Computed values

Within r2SCAN meta-GGA, Ge in place of Ga at the interface of Au(001) on β-Ga2O3(100) (2.83×10¹⁴ per cm²) (remark: a lone dopant may differ; an idealized interface; this method failed its lab check on Si and Ge) is found to have a substitutional impurity energy on the Ga site in bulk β-Ga2O3, relative to the main interface site of 0.65 eV, an E_rel vs. main interface site, impurity substituting for gallium in the sixth monolayer of β-Ga2O3 of 0.70 eV, a relative energy of the impurity on the Ga site in the fourth β-Ga2O3 atomic layer, referenced to the main interface site of 0.24 eV and a substitutional site energy on the Ga site in the first atomic layer of β-Ga2O3, relative to the main interface site of 0.00 eV.